{"formula": "BiFeO3", "sg": "P4mm", "case": "+1.2% uniaxial strain along [110]", "experiment": "BiFeO3 (perovskite): saturation moment per atom = 0.01 μB (in a saturating field, 5 K, weak ferromagnetism of canted antiferromagnet, epitaxial film, SQUID magnetometry)", "xc": "B3PW91", "net magnetic moment [μB per atom]": 0.0}